{"compound": "[Hf(C2H5O7P2)(OH)(H2O)3] dissolved in water", "system": "pentagonal bipyramidal, singlet, ligand bound by 3 phosphoryl O, protonated at alcohol O and phosphoryl O; ligand, in any protonation state: 1-hydroxyethane-1,1-diphosphonate", "method": "B3LYP-D4/C-PCM with no outer waters", "shortest bond length from Hf to the ligand's phosphoryl O [Å]": 2.160, "longest bond length from Hf to the ligand's phosphoryl O [Å]": 2.188, "Hf–OH bond length [angstrom]": 1.942, "shortest Hf–O(water) distance [angstrom]": 2.256, "max. hafnium–water bond length r(Hf–O_w) [angstrom]": 2.283}
{"compound": "[Hf(HPO4)(H2PO4)(OH)(H2O)3] dissolved in water", "system": "pentagonal bipyramidal, singlet, ligand bound by 3 phosphoryl O, protonated at phosphoryl O ×3; ligand, in any protonation state: phosphate", "method": "B3LYP-D4/C-PCM with no outer waters", "shortest bond length from Hf to the ligand's phosphoryl O [Å]": 2.131, "longest bond length from Hf to the ligand's phosphoryl O [Å]": 2.156, "Hf–OH bond length [angstrom]": 1.948, "shortest Hf–O(water) distance [angstrom]": 2.258, "max. hafnium–water bond length r(Hf–O_w) [angstrom]": 2.320}